Calculated properties

At the r2SCAN+rVV10 level, SrGdBi (space group P4/nmm) (remark: the magnetic order is undecided) shows a net magnetic moment of 2.87 μB/atom.

At the r2SCAN+rVV10 level, calcium ferrite-type strontium indate shows a net magnetic moment of 0.00 μB/atom.

According to DFT-HSE06, tin selenohypodiphosphate (Sn2P2Se6) (space group #14) has a computed least direct gap of 1.88 eV. Experimentally, Sn2P2Se6 (P21/c) has a band gap of 1.73 eV (single crystal).

At the DFT-r2SCAN level, the ordered Mg0.25Cd0.75S(1 1 0) surface (space group #31) shows a surface energy of 0.46 J/m2.